Calculated properties

Task: estimate the SCAN+rVV10 result for tetragonal dipotassium tellurate (K2TeO4) in I4/mmm.
Answer: electron effective mass 0.65 m0